First-principles data

| formula | space group | observed | functional | result |
|---|---|---|---|---|
| potassium auride (KAu) | Fm3̄m | - | HSE06 hybrid DFT | calculated minimum vertical gap between the valence and conduction bands 2.65 eV |
| (SCl₃)(BF₄) | P1̄ | - | r2SCAN+D4 | calculated minimum vertical gap between the valence and conduction bands 4.04 eV |
| beta-nickel(II) hydroxide | - | optical gap = 3.7 eV (approximate, p-type, discharged electrode material, optical absorption) | r2SCAN+U+rVV10 | calculated minimum vertical gap between the valence and conduction bands 3.66 eV |
| Ba₂TiTeO₆ | P4mm | - | HSE06 hybrid DFT | calculated minimum vertical gap between the valence and conduction bands 3.30 eV; density ρ 6.11 g/cm3; formation energy ΔEcp relative to the most competing phases 109 meV per atom |